Computed values

| Crystal | Case | Method | Remark | Result |
|---|---|---|---|---|
| Mg-Si co-doped h-BN-like AlN (8.33% Mg, 8.33% Si of cation sites), constrained to be planar | clamped to the wurtzite phase's (0001) plane at -2% biaxial strain, one quasi-random Al40Mg4Si4N48 cell | r2SCAN+rVV10 | - | volume per cation site 18.33 Å3; c/a 1.496; (σ_xx + σ_yy)/2 with z along the plane normal, tensile positive -47.3 GPa |
| polar orthorhombic (Pca21) ZrO2 with Ga on 6.25% of the cation sites and compensating vacancies on 1.56% of the O sites | (111) film at +1% biaxial strain, one quasi-random Zr30Ga2O63 cell, uniform polarization reversal with the polar and spacer layers swapping roles | r2SCAN+rVV10 | - | V/N_cation at the transition state 34.16 Å3; calculated band gap (at the transition state) 4.1 eV |
| layered hexagonal (held flat) AlN with Mg on 37.5% of the cation sites and Mo on 12.5% of the cation sites | stress-free, one quasi-random Al24Mg18Mo6N48 cell | r2SCAN+rVV10 | - | volume per cation site 21.57 Å3; c/a 1.258; overall spin moment of the cell obtained from a parallel-spin initial guess -2 μB |
| wz-AlN:Li,Ta with 4.17% Li and 4.17% Ta as percentages of all cation sites | stress-free, one quasi-random Al44Li2Ta2N48 cell, lowest unconstrained path found for polarization reversal in 48 formula units | r2SCAN+rVV10 | - | V/N_cation at the transition state 21.48 Å3; c/a ratio at the saddle point 1.606; calculated band gap (at the transition state) 2.7 eV |
| polar orthorhombic (Pca21) ZrO2 with Y on 12.5% of the cation sites and compensating vacancies on 3.12% of the O sites | (001) film at +2% biaxial strain, one quasi-random Zr28Y4O62 cell, lowest unconstrained path found for polarization reversal in 32 formula units | r2SCAN+rVV10 | a more distorted form of the stress-free polar phase is lower | V/N_cation at the transition state 35.59 Å3; calculated band gap (at the transition state) 3.8 eV |
| w-ZnO:Ca with Ca at 41.7% of cation sites | stress-free, one quasi-random Zn28Ca20O48 cell, lowest unconstrained path found for polarization reversal in 48 formula units | r2SCAN+rVV10 | - | V/N_cation at the transition state 26.71 Å3; c/a ratio at the saddle point 1.311; calculated band gap (at the transition state) 2.2 eV |
| HfO2 in the polar orthorhombic phase (space group Pca2_1, No. 29) with uncompensated V_O on 3.12% of O sites | clamped to the polar phase's (001) plane at +2% biaxial strain, in its own lowest orientation, Hf32O62 cell | r2SCAN+rVV10 | - | volume per cation site 33.77 Å3; (σ_xx + σ_yy)/2 with z along the plane normal, tensile positive 7.1 GPa |
| polar orthorhombic (Pca21) Hf0.25Zr0.75O2 with Ba on 3.12% of the cation sites and compensating vacancies on 1.56% of the O sites | stress-free, one quasi-random Zr24Hf7BaO63 cell, uniform polarization reversal with oxygen crossing the cation planes, through Pbcm | r2SCAN+rVV10 | - | V/N_cation at the transition state 33.31 Å3; calculated band gap (at the transition state) 3.9 eV |